DFT (r2SCAN) predicts that Sc2ZnGa in Fm-3m has a calculated band gap of 0.00 eV.
hybrid DFT (HSE06) gives Tl2MoO4 in C2 a calculated band gap of 4.13 eV.
DFT (r2SCAN) gives rhombohedral perovskite lanthanum manganese oxide a largest atomic moment of 3.39 μB, a magnetisation of 0.78 T and a size of the spin polarisation at Fermi level of 100 %. As measured, LaMnO3 (Pnma) has an ordered moment of 3.7 μB (for Mn).
DFT (r2SCAN) gives LuFeAl2 in Cmcm an energy of formation of -0.33 eV per atom.
DFT (r2SCAN) predicts that CaPd4Cd3 in I4/mmm has an energy of formation of -0.52 eV per atom.
r2SCAN+U gives LuCoI4F in P-42c an energy of formation of -1.52 eV per atom.
DFT (PBE) gives CeCu2Al7 in Amm2 a net moment of 0.00 μB per atom.
DFT (r2SCAN) gives LuYZr2N4 in P4/mmm an energy of formation of -1.96 eV per atom.
DFT (r2SCAN) gives LuMgPt in Pnma an energy of formation of -1.02 eV per atom.
r2SCAN+U gives LiSrFeF6 in P2_1/c (remark: the magnetic order is undecided) a largest atomic moment of 4.06 μB, a magnetisation of 0.00 T and a lead of parallel spins over the best other order of 0.0 meV per magnetic atom.
DFT (PBE) gives SrTa2O6 in Pbam an energy of formation of -3.00 eV per atom.
the RPA on formation and cohesion (on PBEsol's orbitals) gives ZrPtSi in Pnma (remark: from hcp Zr) a formation energy by the RPA of -1.20 eV per atom.
DFT (r2SCAN) gives CaEuSc2O5 in Cmcm a volume of 12.8 Å³ per atom.
DFT (r2SCAN) predicts that NaVSe2 in R-3m has a largest atomic moment of 1.87 μB, a magnetisation of 0.28 T and a lead of parallel spins over the best other order of 3 meV per magnetic atom.
DFT (r2SCAN) predicts that RbAuBr2 in I4/mcm has a calculated least direct gap of 3.69 eV.
r2SCAN+rVV10 gives CsAgLaBrCl4 in Ima2 a volume of 28.6 Å³ per atom.